Simulation summary

Q: What does r2SCAN+U give for Mn3Cr3Ti2O16 (P1)?
A: The hull distance is 101 meV/atom and the theoretical density is 4.40 g/cm^3.

Task: estimate the r2SCAN+rVV10 result for C4H12F3FeN2O4S (P-1).
Answer: E_f -0.88 eV/atom

Q: What does r2SCAN+U+rVV10 give for CsCr2Cl6 (P-31m)?
A: The in-plane (ab) hole effective mass is 16 m_e and the hole effective mass along the c axis is 11 m_e.

Task: estimate the r2SCAN result for LiInNb3Cl9 (P-1).
Answer: m_e* 13.00 m_e

Q: What does r2SCAN give for Li2InGaO4 (P2/m)?
A: The minimum Ga–O interatomic distance is 2.01 Å, the minimum Li–O interatomic distance is 2.14 Å and the minimum In–O interatomic distance is 2.15 Å.

Task: estimate the r2SCAN result for FeNi14Zn (Amm2).
Answer: saturation magnetisation μ_0M_s 0.85 T and spin polarisation at the Fermi level -70 %

Task: estimate the r2SCAN+U+rVV10 shifted to the HSE06 gap result for RbLiMoCl6 (C2).
Answer: zero-frequency electronic refractive index 1.84, optical dielectric constant 3.39, n(589 nm) 1.89, birefringence Δn at long wavelengths 0.095, birefringence at 589 nm 0.149 and lowest photon energy with direct absorption coefficient α_dir ≥ 1 μm⁻¹ 1.67 eV

Q: What does r2SCAN+rVV10 give for SrRhBi2 (Cmcm)?
A: The Sr-site V_zz is 1.63 ×10²¹ V/m², the Sr-site field-gradient asymmetry parameter is 0.16, the absolute value of eQV_zz/h at the strontium nucleus is 12.0 MHz, the highest pure quadrupole resonance frequency of strontium is 2.00 MHz, the Rh-site V_zz is 0.83 ×10²¹ V/m² and the Rh-site field-gradient asymmetry parameter is 0.09.

Q: What does r2SCAN+rVV10 shifted to the HSE06 gap give for K3Na5Cl8 (R-3m)?
A: The real part of the refractive index at 589 nm with the electric field perpendicular to c is 1.59 and the index of refraction for c-polarized light (589 nm) is 1.60.

Q: What does r2SCAN give for SrAu2(SO4)4 (C2/m)?
A: The bulk modulus K is 24 GPa.

Task: estimate the HSE06 result for C30H30HgN4 (P-1).
Answer: calculated E_g (direct) 2.52 eV, bandgap calculated with spin–orbit coupling (SOC) 2.46 eV and calculated minimum direct band gap with spin-orbit coupling 2.51 eV

Task: estimate the r2SCAN result for ScTi2Pd3 (Cmmm).
Answer: ρλ product along the least favorable axis 13.5 ×10⁻¹⁶ Ω m² and spin polarisation of the current -4 %

Task: estimate the r2SCAN result for Ru3Sn2S2 (R-3m).
Answer: volume per atom 17.6 Å^3/atom

Task: estimate the r2SCAN+rVV10 result for RbSi3As3 (Pbam).
Answer: hull distance 0.0 meV/atom, atomization energy per atom 3.82 eV/atom and theoretical density 3.60 g/cm^3

Task: estimate the r2SCAN+rVV10 result for C6H14Bi2I8N2O4S2 (P2_1).
Answer: S 3p orbital occupancy per atom 3.9, centre of gravity of the occupied S 3p states with respect to the top of the valence band -2.79 eV, I 5p orbital occupancy per atom 5.4 and centre of gravity of the occupied I 5p states with respect to the top of the valence band -1.22 eV

Task: estimate the r2SCAN+rVV10 result for Ba5P4 (Pnma).
Answer: stiffness coefficient c44 22.7 GPa, stiffness coefficient c55 15.2 GPa and stiffness coefficient c66 11.8 GPa